DFT results

formula & case & theory & remark & result \\
\hline
H-terminated Si(111) with one H per top-layer Si atom & etch step (*Si)GeH(OH)2 + HF(g) → *SiH + GeHF(OH)2(g) (HF breaking the last Ge-Si back bond), periodic surface cell, 1.15 nm² in area & r2SCAN+rVV10 & not checked against measurements & adsorption energy before reaction (negative if bound) -0.57 eV; ΔE (separated reactants → separated products) -0.28 eV; final-state energy before desorption, relative to the separated reactants -0.53 eV; ΔE_des of the gaseous product 0.25 eV \\
2×1-reconstructed Si0.5Ge0.5(100) surface, one F per dimer atom & etch step (*Si)SiF3 + HF(g) → *SiH + SiF4(g) (HF breaking the last Si-Si back bond; once the site has reacted with 2 F2), starting site geometry: one Si bound to F (1.56 Å), F (1.59 Å), F (1.60 Å) and Si (2.34 Å), cell area: 1.22 nm² & r2SCAN+rVV10 & not checked against measurements; one random arrangement of the alloy & adsorption energy before reaction (negative if bound) -0.54 eV; ΔE (separated reactants → separated products) -1.34 eV \\
(101) surface of α-cristobalite SiO2 with 4.9 F/nm² & ligand transfer F* + Al(CH3)3 → CH3* + AlF(CH3)2, which hands CH3 to a top Si atom (originally bonded to 3 O and 1 F), periodic surface cell, 1.63 nm² in area & r2SCAN+rVV10 & not checked against measurements & adsorption energy before reaction (negative if bound) -0.49 eV; ΔE (separated reactants → separated products) -0.74 eV; final-state energy before desorption, relative to the separated reactants -1.43 eV; ΔE_des of the gaseous product 0.69 eV \\
hydroxylated m-HfO2(001) with 7.6 bridging OH groups per nm² & reaction O-H* + AlMe2Cl → O-AlMeCl* + CH4 (first ligand exchange), slab model with a 1.06 nm² lateral cell & rev-vdW-DF2//r2SCAN+rVV10 & not checked against measurements & adsorption energy before reaction (negative if bound) -1.92 eV; energy of the separated products relative to the separated reactants -3.56 eV; product-complex energy relative to the separated reactants (products adsorbed, not yet desorbed) -3.77 eV; energy of desorption of the gaseous product 0.20 eV \\